Computed values

Formula; Symmetry; Theory; Result
monoclinic CuAuSe3S; P2_1/m; r2SCAN meta-GGA; "elastic constant (C11) 33.7 GPa; elastic constant (C12) 27.8 GPa; elastic constant (C13) 29.6 GPa; elastic constant (C22) 95.5 GPa; elastic constant (C23) 23.9 GPa; elastic constant (C33) 141 GPa"
rhombohedral calcium yttrium fluoride (Ca13Y6F43); R3; r2SCAN meta-GGA; "elastic constant (C11) 142 GPa; elastic constant (C12) 69.1 GPa; elastic constant (C13) 62.3 GPa; elastic constant (C33) 150 GPa; elastic constant (C44) 45.1 GPa; elastic constant (C14) -1.2 GPa"
trigonal palladium germanide (Pd25Ge9); P-3; r2SCAN meta-GGA; "elastic constant (C11) 216 GPa; elastic constant (C12) 140 GPa; elastic constant (C13) 149 GPa; elastic constant (C33) 223 GPa; elastic constant (C44) 37.6 GPa; elastic constant (C14) 3.3 GPa"
monoclinic ScCuGa intermetallic; C2/m; r2SCAN meta-GGA; "elastic constant (C44) 52.3 GPa; elastic constant (C55) 64.3 GPa; elastic constant (C66) 71.6 GPa; elastic constant (C15) 2.9 GPa; elastic constant (C25) 15.7 GPa; elastic constant (C35) 6.6 GPa"